Simulation summary

gas-phase reaction of Ir(CH2CHCH2)(CO)3 with CH3OH giving the oxidative-addition product IrH(CH2CHCH2)(CH3O)(CO)3 | ωB97X-D3(BJ) | Hirshfeld atomic charge q(Ir) in the product 0.18 e